Calculated properties

Q: What does r²SCAN give for a Ga atom (bonded to 5 O; 3.17 Å from the defect) at an O vacancy (charge +2; the missing O was bonded to 2 In, 1 Ga and 1 Zn; nearest metals In at 2.3 Å, In at 2.3 Å, Zn at 2.5 Å, Ga at 2.9 Å and Ga at 3.2 Å) in InGaZnO4 (amorphous) (remark: such values missed their lab check; a learned potential made the glass)?
A: The NQCC C_Q for Ga-71 is -14.9 MHz and the η (EFG) is 0.42.